First-principles data

- PtCu3 (space group Pm-3m), +3% uniaxial strain along [110]: HSE06 hybrid DFT electronic DOS in a window of about ±0.2 eV centered on the Fermi energy 0.283 states/eV per atom, avg. Fermi velocity v<sub>F</sub> 8.414 10⁵ m/s, energy difference ΔE with respect to the unstrained lattice 4.494 meV per atom, uniaxial stress (tension positive) 3.526 GPa
- TeSbBr (space group P3m1), on the lattice of TeAsBr: PET-OMat-S+D3(BJ) (machine-learned potential) (remark: without LO-TO splitting) highest-frequency Γ mode without LO–TO splitting 215 cm-1
- AlGa<sub>2</sub>InS<sub>6</sub> (space group Cm, no. 8): HSE06 hybrid DFT mean distance between the S site and its first-shell neighbors 2.411 Å
- Y2NaAgS4 (space group Pm): HSE06 hybrid DFT (remark: doubtful: it includes the strain energy of another functional's geometry) ΔH<sub>mix</sub> relative to YAgS<sub>2</sub> (P2/m) and YNaS<sub>2</sub> (P2/m) 5.432 meV per atom
- AlV<sub>5</sub> (space group Cmmm, no. 65): HSE06 hybrid DFT min. optical phonon freq. at Γ (imag. as negative) 160.1 cm-1
- 3R-S<sub>2</sub>W (space group R3m, no. 160), ε_[11-20] = +0.5%, uniaxial: HLE17 theoretical energy gap 1.14 eV [lab value: unstrained S2W (3R, R3m): optical gap = 2.07 eV]
- AgCsPo (space group P4/nmm, no. 129), +2% isotropic strain within the (001) plane: DFT-LDA theoretical energy gap 0.34 eV
- CdMg3O4 (space group R3m): PET-OMat-S (machine-learned potential) V/N 13.4 Å³ per atom